First-principles data

At the HSE06 hybrid DFT level, hexagonal KCa(CO3)F (space group P-6m2) shows a computed least direct gap of 6.17 eV and a computed band gap with spin-orbit coupling of 6.17 eV.
According to r2SCAN meta-GGA, monoclinic Sr2YbTaO6 (space group P21/c) has a computed least direct gap of 1.07 eV and a computed band gap with spin-orbit coupling of 0.82 eV.
At the HSE06 hybrid DFT level, AcGaTiO5 (space group C2/c) shows a computed least direct gap of 4.54 eV, a computed band gap with spin-orbit coupling of 4.47 eV and a computed least direct gap with spin-orbit coupling of 4.49 eV.
According to HSE06 hybrid DFT, KLiNbBr6 (space group C2/c) has a computed least direct gap of 1.48 eV.
At the HSE06 hybrid DFT level, Ca3SiO4Cl2 (space group P21/c) shows a computed least direct gap of 6.29 eV and a computed band gap with spin-orbit coupling of 6.28 eV.
At the HSE06 hybrid DFT level, CsAg(BF4)2 (space group R-3) shows a computed least direct gap of 6.09 eV and a computed band gap with spin-orbit coupling of 5.95 eV.
According to r2SCAN+rVV10, rhombohedral AgHgTeI (space group R3m) has a computed least direct gap of 0.22 eV and a computed band gap with spin-orbit coupling of 0.00 eV.
According to r2SCAN+rVV10, cubic ReP2H8Br6 (space group Fm-3m) has a computed least direct gap of 1.93 eV and a computed band gap with spin-orbit coupling of 1.69 eV.
At the HSE06 hybrid DFT level, KTl2WCl8 (space group P2/m) shows a computed least direct gap of 1.36 eV.
According to HSE06 hybrid DFT, monoclinic C9H20Cl4N4O2Si (space group P21) has a computed least direct gap of 5.17 eV and a computed band gap with spin-orbit coupling of 5.08 eV.
According to HSE06 hybrid DFT, C14H11ClN2O (space group P-1) has a computed least direct gap of 4.04 eV and a computed band gap with spin-orbit coupling of 4.02 eV.
According to r2SCAN meta-GGA, trigonal FrAl(SO4)2 (space group P-3) has a computed least direct gap of 6.39 eV, a computed band gap with spin-orbit coupling of 6.25 eV and a computed least direct gap with spin-orbit coupling of 6.38 eV.